LaGaH4F2 (I4/mmm), same cell size and shape as LuGaH4F2; B3PW91; calculated band gap 2.7 eV
Y4Au3Sb (I4/mmm); PET-MAD-S 1.6 (machine-learned potential); lowest optical phonon at the zone centre (negative if imaginary) 28.19 cm⁻¹
Fe2C (I4/mcm), pressure: 4 GPa; LDA; density of states within about 0.2 eV of the Fermi level 1.016 states/eV per atom; spin polarisation near the Fermi level -20.34 %; largest spin moment on one atom 1.478 μB
CdBeSSe (R3m); HSE06; calculated band gap 2.0 eV
Ba3Be3As2PH3 (R3), (10-10) biaxial strain, ε∥ = +2.4%, ε⊥ = 0; HSE06 (remark: doubtful: two programs disagree under PBEsol); energy relative to the unstrained cell 8.441 meV/atom
KAg3HgC6N6 (P312); r²SCAN (remark: doubtful: it relaxed to a cell whose proportions differ from the given one's by over 8%); formation energy 0.3 eV per atom
BaYMn2O6 (P4/mmm); PBEsol+U; density of states within about 0.2 eV of the Fermi level 0.153 states/eV per atom; spin polarisation near the Fermi level 49.92 %; largest spin moment on one atom 2.716 μB
C18H10F3NO6S4 (P-1), pressure: 2 GPa; optPBE-vdW (remark: doubtful); hole mass (harmonic mean over directions) 3.973 m_e
I2Br (C2), +0.5% [100] uniaxial strain; GLLB-SC; electron effective mass 0.82 electron masses
ScIrRu2 (P4/mmm); GGA-PBEsol; lowest optical phonon at the zone centre (negative if imaginary) 107.6 cm⁻¹
In4NP2Sb (P3m1); AM05 (remark: doubtful: it includes the strain energy of another functional's geometry); formation energy 0.0 eV per atom
Ca3ZrTiRuO9 (Amm2); GGA-PBEsol; calculated band gap 0.0 eV